First-principles data

We ran r²SCAN on the (100) AuAg surface (space group Pmma) (t_film = 11.9 Å) and found that its mean distance to the nearest neighbour is 2.854 Å, its distance between the film's outermost nuclei is 9.640 Å and its shortest distance between two atoms is 2.854 Å.